| compound | system | functional | remark | result |
|---|---|---|---|---|
| Ru(0001) (clean surface) | reaction Ru(EtCp)2 → C14H17Ru* + H* (by C-H scission; Ru(EtCp)2 = bis(ethylcyclopentadienyl)ruthenium) at a full inhibitor layer of 1-hexyne (bound by BuCCH → C6H9* + ½ H2; 6.3 per nm²), less one molecule per cell,, 1.57 nm² cell | rev-vdW-DF2//r2SCAN+rVV10 | not checked against measurements | energy of the transition state with respect to the separated reactants 2.40 eV; activation barrier relative to the adsorbed state 2.95 eV; increase in TS energy caused by the inhibitor, relative to the uninhibited surface, each at its best site 4.23 eV; energy of the adsorbed products relative to the separated reactants 2.21 eV |
| polar orthorhombic (Pca21) Hf0.5Zr0.5O2 with Ti on 12.5% of the cation sites | stress-free, one quasi-random Hf14Zr14Ti4O64 cell, single domain, axis 1 the long one and 3 along the polarization as counted from fluorite | r2SCAN meta-GGA | not checked against measurements | stiffness tensor element c$_{44}$ 83 GPa; stiffness tensor element c$_{55}$ 66 GPa; stiffness tensor element c$_{66}$ 113 GPa |
| K–Pb pair (neutral atoms, isolated) | lowest electronic state found, spin-unrestricted | scalar-relativistic r2SCAN | - | mean-square total spin ⟨S²⟩ at a distance of 2.2 Å 3.76; mean-square total spin ⟨S²⟩ at a distance of 2.4 Å 3.76; mean-square total spin ⟨S²⟩ at a distance of 2.6 Å 3.76; mean-square total spin ⟨S²⟩ at a distance of 2.8 Å 3.76 |
| W(NtBu)2(NMe2)2 adsorbed on 4H-SiC(0001), with one OH on each top Si atom | coverage 0.56 per nm², intact | RPBE-D3//r2SCAN+rVV10 | not checked against measurements; an idealized termination | ΔE$_{ads}$ (negative means binding) -0.79 eV |
| gaseous PhMe | 10 Pa in 100 Pa of N2 | unimolecular rate theory on ωB97M-V//PBE0-D3(BJ) | this method missed its lab check on main-group rates; faster routes may be missing | log10 of the upper limit to the total single-step unimolecular decomposition rate in s⁻¹ at 100 °C -36.7; log10 of the upper limit to the total single-step unimolecular decomposition rate in s⁻¹ at 200 °C -25.5; log10 of the upper limit to the total single-step unimolecular decomposition rate in s⁻¹ at 300 °C -18.2; log10 of the upper limit to the total single-step unimolecular decomposition rate in s⁻¹ at 400 °C -13.0; lower bound on the temperature at which the total one-step unimolecular decomposition rate reaches 0.01 s⁻¹ 790 °C |
| free-standing (100) film of 8 cation layers cut from body-centred tetragonal (P42/mnm) AlN | indexed on a 5.3 × 5.3 × 3.1 Å cell, bare | r2SCAN+rVV10 | the same calculation in HSE06 missed its lab check; the k-mesh can miss a band edge | average bulk-referenced IP of the two surfaces 6.22 eV |
| Rb–Zr pair (neutral atoms, isolated) | lowest electronic state found | scalar-relativistic r2SCAN | - | energy of the next electron configuration found above the lowest at 1.2 Å separation 0.41 eV; energy of the next electron configuration found above the lowest at 1.3 Å separation 0.18 eV; energy of the next electron configuration found above the lowest at 1.4 Å separation 0.31 eV; energy of the next electron configuration found above the lowest at 1.6 Å separation 0.27 eV; energy of the next electron configuration found above the lowest at 1.8 Å separation 0.35 eV; energy of the next electron configuration found above the lowest at 2 Å separation 0.31 eV |
| gas-phase oxidative addition CoCp(CO) + CH4 → CoH(CH3)Cp(CO) | - | transition-state theory with Eckart tunneling on PBE0-D3(BJ)//ωB97X-D3(BJ) | the same calculation in ωB97M-V missed its lab check on rates; needs a change of spin, so may be far slower; may be far slower at low pressure | log10(k$_∞$/cm³ molecule⁻¹ s⁻¹) at 100 °C on the singlet surface -26.5; log10(k$_∞$/cm³ molecule⁻¹ s⁻¹) at 200 °C on the singlet surface -23.8; log10(k$_∞$/cm³ molecule⁻¹ s⁻¹) at 300 °C on the singlet surface -22.0; log10(k$_∞$/cm³ molecule⁻¹ s⁻¹) at 400 °C on the singlet surface -20.7 |